Computed values

* monoclinic Sr2In3PaSe6 (C2/m): r2SCAN+rVV10 ΔE_f -1.36 eV atom⁻¹
* orthorhombic ordered TaW0.75Mo0.25 (Pmmm): r2SCAN ΔE_f -0.12 eV atom⁻¹